DFT results

monoclinic SnGe₅Se₁₂ [C2] by hybrid DFT (HSE06) (remark: doubtful: it includes the strain energy of another functional's geometry) => mixing energy relative to GeSe₂ and SnSe₂ in the Fdd2 structure -1.503 meV/atom